Crystal, Space group, Case, Method, Remark, Result
Zr₄TiZn, Cmmm, -, DFT-r2SCAN, -, number of electrons per f.u. not assigned to any atom 0.22
IrPt, R-3m, Mössbauer hyperfine parameters of 193Ir, DFT-r2SCAN, -, Mössbauer quadrupole splitting of iridium 0.51 mm/s; electric field gradient (EFG) Vzz at iridium nuclei 3.31 ×10²¹ V/m²; asymmetry parameter of the electric field gradient at Ir 0.00
1L BiOBr contacted by NiSi₂(111), -, -, r2SCAN+rVV10 with HSE06 band edges, "this method failed a lab check: a barrier's change between two contacts, against spectra", Schottky barrier height for electrons -0.279 eV
GaN with an Al₀.₅Ca₀.₅O₀.₇₆N₀.₃₃ overlayer, -, -, r2SCAN with hybrid band edges, a learned potential made the glass; this method missed its lab check, valence band step from the insulator to the semiconductor -0.493 eV
TiSnO₃, P2₁/m, "tin-site neodymium, at the allowed chemical potentials that minimize its formation energy", r2SCAN+rVV10 with HSE06 band edges, further charges may be stable, formation energy E_f of the defect with charge +1 for a Fermi level at the top of the valence band -0.50 eV
ScTiAg, P4/nmm, -, DFT-r2SCAN, -, Néel temperature 110 K; TMF 230 K; θCW 98 K; spin wave (SW) bandwidth WSW 203 meV; maximum spin wave speed c_max 73 km s⁻¹
CoAuSe2, R-3m, 197Au Mössbauer spectrum, DFT-r2SCAN, -, Mössbauer quadrupole splitting of gold -4.29 mm/s; electric field gradient (EFG) Vzz at gold nuclei -40.4 ×10²¹ V/m²; asymmetry parameter of the electric field gradient at Au 0.00
Rb₂Na₂HgAs₂, R-3m, -, r2SCAN+rVV10, -, electric field gradient (EFG) Vzz at mercury nuclei -69.3 ×10²¹ V/m²; asymmetry parameter of the electric field gradient at Hg 0.00; Hg quadrupolar coupling constant CQ (absolute value) 649 MHz; highest-frequency Hg NQR line 324 MHz
Ta₃Au, P4/mmm, -, DFT-r2SCAN, -, electric field gradient (EFG) Vzz at gold nuclei -16.3 ×10²¹ V/m²; asymmetry parameter of the electric field gradient at Au 0.00; Au quadrupolar coupling constant CQ (absolute value) 215 MHz; highest-frequency Au NQR line 108 MHz
V₂O₃(SeO₄)₂, C2/c, vanadium vacancy, r2SCAN with HSE06 band edges, -, (+3/+2) level relative to the valence band maximum 1.16 eV; (+3/+2) level's depth below the conduction band minimum 2.57 eV
BiNiRhO₆, P4₂nm, -, DFT-r2SCAN, -, Néel temperature 95 K; TMF 170 K; θCW 128 K; spin wave (SW) bandwidth WSW 107 meV; maximum spin wave speed c_max 5.1 km s⁻¹
MgIrO₄, P2₁/c, Mössbauer hyperfine parameters of 193Ir, DFT-r2SCAN, -, Mössbauer quadrupole splitting of iridium -4.97 mm/s; electric field gradient (EFG) Vzz at iridium nuclei -32.2 ×10²¹ V/m²; asymmetry parameter of the electric field gradient at Ir 0.07
BiGeTe₃, P-31m, tellurium-site fluorine, DFT-HSE06, -, (+1/−1) level relative to the valence band maximum 0.37 eV; (+1/−1) level's depth below the conduction band minimum 0.37 eV
Pb₂ZrTiO₆, R3m, tungsten in an interstitial position, r2SCAN with HSE06 band edges, further charges may be stable, (+2/0) level relative to the valence band maximum 2.83 eV; (+2/0) level's depth below the conduction band minimum 1.06 eV; (0/−1) level relative to the valence band maximum 3.20 eV; (0/−1) level's depth below the conduction band minimum 0.69 eV; (−1/−2) level relative to the valence band maximum 3.44 eV; (−1/−2) level's depth below the conduction band minimum 0.45 eV
KMg(NH)(NH₂), Pnma, -, DFT-r2SCAN, -, hole–LO-phonon Fröhlich coupling αh 9.10
Mn₂FeAuN, P4/mmm, -, r2SCAN+SOC, -, orbital moment μL of Mn for spins parallel to the c axis 0.010 Bohr magnetons; orbital moment μL of Fe for spins parallel to the c axis 0.037 Bohr magnetons; orbital moment μL of Au for spins parallel to the c axis 0.066 Bohr magnetons; mL(Mn) with spins along the a direction 0.019 Bohr magnetons; mL(Fe) with spins along the a direction 0.057 Bohr magnetons
KErO₂, R-3m, "oxygen-site carbon, at the allowed chemical potentials that minimize its formation energy", r2SCAN with HSE06 band edges, further charges may be stable, formation energy E_f of the defect with charge +2 for a Fermi level at the top of the valence band 0.36 eV
La₄Se₇S, P1, n-type carriers, r2SCAN+SOC, "The undoped crystal's own electrons and holes change the coefficient by 10 μV/K or more up to 10¹⁹ per cm³ at 600 K and up to 10¹⁹ at 900 K, and the second set's often at heavier doping and lower temperature too. Those values, of which some even have their sign reversed, hang on the gap, and on giving electrons and holes the same relaxation time. r2SCAN usually makes a gap too narrow", thermopower at 900 K for a doping level of 1e+19 cm⁻³ -8 μV/K
mohite (Cu₂SnS₃), -, -, DFT-r2SCAN, -, Cu a-axis RMS displacement at 298 K 0.129 Å; u_rms(Cu) along b at 298 K 0.128 Å; root-mean-square displacement of copper along the c axis at 298 K 0.127 Å; Sn a-axis RMS displacement at 298 K 0.095 Å; u_rms(Sn) along b at 298 K 0.096 Å; root-mean-square displacement of tin along the c axis at 298 K 0.098 Å
Y₄AuTe₃, Cmmm, Mössbauer hyperfine parameters of 197Au, r2SCAN+rVV10, -, Mössbauer quadrupole splitting of gold 2.92 mm/s; electric field gradient (EFG) Vzz at gold nuclei 27.0 ×10²¹ V/m²; asymmetry parameter of the electric field gradient at Au 0.34
chalcostibite CuSbS2, Pnma, Te on Sb's site, DD-RSH-CAM, further charges may be stable, (+1/−1) level relative to the valence band maximum 0.96 eV; (+1/−1) level's depth below the conduction band minimum 0.83 eV
BaAu₂Ge, I-4m2, -, DFT-r2SCAN, -, Au quadrupolar coupling constant CQ (absolute value) 626 MHz; highest-frequency Au NQR line 324 MHz; electric field gradient (EFG) Vzz at germanium nuclei 0.21 ×10²¹ V/m²; Ge quadrupolar coupling constant CQ (absolute value) 0.998 MHz; highest-frequency Ge NQR line 0.166 MHz
Ni₃Pd₃Pt, R-3, -, DFT-r2SCAN, -, electric field gradient (EFG) Vzz at platinum nuclei -1.00 ×10²¹ V/m²; asymmetry parameter of the electric field gradient at Pt 0.00
"amorphous S-Te-As (20 at.% Te and 7 at.% As, balance S)", -, -, r2SCAN+rVV10, -, energy of formation ΔEf 0.065 eV per atom
Ca₂MoO₄, Pbca, -, DFT-r2SCAN, -, Néel temperature 61 K; TMF 90 K; θCW -19 K; spin wave (SW) bandwidth WSW 32 meV; maximum spin wave speed c_max 12 km s⁻¹; velocity of the slowest spin waves 2.4 km s⁻¹
ZnInGeAs₃, Cm, indium vacancy, DFT-HSE06, further charges may be stable, (+1/−1) level relative to the valence band maximum 0.26 eV; (+1/−1) level's depth below the conduction band minimum 0.05 eV
ZrIrZn, Cmcm, -, DFT-r2SCAN, -, Ir quadrupolar coupling constant CQ (absolute value) 46.1 MHz; highest-frequency Ir NQR line 23.1 MHz
Ti₃FeAl₃Si₂, P-62m, -, r2SCAN+SOC, -, orbital moment μL of Fe for spins parallel to the c axis 0.029 Bohr magnetons; mL(Fe) with spins along the a direction 0.038 Bohr magnetons
Ca₂Au₃In₆, P-62m, Mössbauer hyperfine parameters of 197Au, DFT-r2SCAN, -, Mössbauer quadrupole splitting of gold 1.30 mm/s; electric field gradient (EFG) Vzz at gold nuclei 10.7 ×10²¹ V/m²; asymmetry parameter of the electric field gradient at Au 0.96
NbN on a GaSb(001) substrate, -, -, DFT-r2SCAN, -, interfacial energy γ 0.97 J m-2
Sc₄CoNi₂Pt, R-3m, -, DFT-r2SCAN, -, asymmetry parameter of the electric field gradient at Pt 0.00
TaIrZn₂, Pmmn, -, DFT-r2SCAN, -, electric field gradient (EFG) Vzz at iridium nuclei -20.9 ×10²¹ V/m²; asymmetry parameter of the electric field gradient at Ir 0.32